First-principles data

| crystal | system | theory | remark | result |
|---|---|---|---|---|
| silicon-rich hydrogenated amorphous silicon nitride (SiN:H) with 13% H (modelled as Si52N56H16) | reaction Si-N + NH3 → Si-NH2 + H-N of one molecule with one Si-N bond, at one 1.83 Å bond picked for a low product, with the attacked Si bonded to 3 N and 1 Si, and the leaving N to 3 Si at angles of 114° and 125° to the bond, at the transition state | r2SCAN+rVV10 | the glass is a bond-switching model | imaginary wavenumber with the rest of the glass held still 488 cm-1; distance from the attacked Si to the leaving N 3.08 Å; distance from the attacked Si to the molecule's N 1.77 Å; distance from the molecule's N to the transferred H 1.16 Å; distance from the leaving N to the transferred H 1.52 Å |
| phosphosilicate glass with one P to eight Si (modelled as Si32P4O74) | reaction P-O + HF → P-F + H-O of one molecule with one P-O bond, at one 1.56 Å bond picked as typical, with the attacked P bonded to 4 O, and the leaving O to 1 P and 1 Si at an angle of 143° to the bond, at the transition state | r2SCAN+rVV10 | the glass is a bond-switching model; other bonds change too; the highest of 3 saddles; the H passes by way of another atom; a higher saddle may lie on the way | imaginary wavenumber with the rest of the glass held still 173 cm-1; distance from the attacked P to the leaving O 2.23 Å; distance from the attacked P to the molecule's F 1.56 Å; distance from the molecule's F to the transferred H 3.17 Å; distance from the leaving O to the transferred H 1.52 Å |
| Si46N32C26H28 model of a-SiCN:H at 21 at% H | reaction Si-C + HF → Si-F + H-C of one molecule with one Si-C bond, transition structure for one typical scissile bond (originally 1.91 Å), attack at Si bearing 2 N and 2 C, leaving-group C attached to 1 H and 3 Si at 97°, 112° and 127° to the intact bond | r2SCAN+rVV10 | the glass is a bond-switching model | imaginary wavenumber with the rest of the glass held still 268 cm-1; distance from the attacked Si to the leaving C 2.14 Å; distance from the attacked Si to the molecule's F 2.05 Å; distance from the molecule's F to the transferred H 1.36 Å; distance from the leaving C to the transferred H 1.17 Å |
| a-SiC:H with 42 at.% H (modeled as Si40C44H60) | reaction Si-CH3 + HCl → Si-Cl + CH4 of one molecule with one Si-CH3 bond, at one 1.89 Å bond picked as typical, with the attacked Si bonded to 4 C, and the leaving C to 3 H and 1 Si at angles of 111°, 111° and 112° to the bond, at the transition state | r2SCAN+rVV10 | the glass is a bond-switching model | imaginary wavenumber with the rest of the glass held still 205 cm-1; distance from the attacked Si to the leaving C 2.17 Å; distance from the attacked Si to the molecule's Cl 3.65 Å; distance from the molecule's Cl to the transferred H 1.86 Å; distance from the leaving C to the transferred H 1.19 Å |
| Si44N62H26 model of a-SiN:H with 20% hydrogen content | reaction Si-H + HF → Si-F + H2 of one molecule with one Si-H bond, at one 1.49 Å bond picked as typical, with the attacked Si bonded to 1 H and 3 N, and the leaving H to 1 Si, at the transition state | r2SCAN+rVV10 | the glass is a bond-switching model | imaginary wavenumber with the rest of the glass held still 762 cm-1; distance from the attacked Si to the leaving H 1.78 Å; distance from the attacked Si to the molecule's F 2.08 Å; distance from the molecule's F to the transferred H 1.31 Å; distance from the leaving H to the transferred H 0.89 Å |
| borophosphosilicate glass (BPSG) with 3 B and 2 P atoms per 14 Si atoms (Si28B6P4O75 cell) | reaction P=O + H2O → P(OH)-OH of one molecule with one P=O bond, at one 1.46 Å bond picked for a low product, with the attacked P bonded to 4 O, and the double bond's O to 1 P, at the transition state | r2SCAN+rVV10 | the glass is a bond-switching model | imaginary wavenumber with the rest of the glass held still 1113 cm-1; distance from the attacked P to the double bond's O 1.55 Å; distance from the attacked P to the molecule's O 1.91 Å; distance from the molecule's O to the transferred H 1.25 Å; distance from the double bond's O to the transferred H 1.20 Å |
| Si36N22C28H54 model of a-SiCN:H at 39 at% H | reaction Si-N + H2O → Si-OH + H-N of one molecule with one Si-N bond, at one 1.75 Å bond picked for a low transition state, with the attacked Si bonded to 1 H and 3 N, and the leaving N to 3 Si at angles of 113° and 122° to the bond, at the transition state | r2SCAN+rVV10 | the glass is a bond-switching model; the highest of 2 saddles | imaginary wavenumber with the rest of the glass held still 959 cm-1; distance from the attacked Si to the leaving N 1.89 Å; distance from the attacked Si to the molecule's O 2.01 Å; distance from the molecule's O to the transferred H 1.27 Å; distance from the leaving N to the transferred H 1.24 Å |
| porous OSG low-k dielectric (SiCOH) with Si:CH3 = 3:2 (represented by Si27C18O45H54) | reaction Si-O + H2O → Si-OH + H-O of one molecule with one Si-O bond, transition state for one representative 1.62 Å bond, attacked Si coordinated to 3 O and 1 C, leaving O coordinated to 2 Si at 141° to that bond | r2SCAN+rVV10 | the glass is a bond-switching model | imaginary wavenumber with the rest of the glass held still 472 cm-1; distance from the attacked Si to the leaving O 1.87 Å; distance from the attacked Si to the molecule's O 1.83 Å; distance from the molecule's O to the transferred H 1.32 Å; distance from the leaving O to the transferred H 1.10 Å |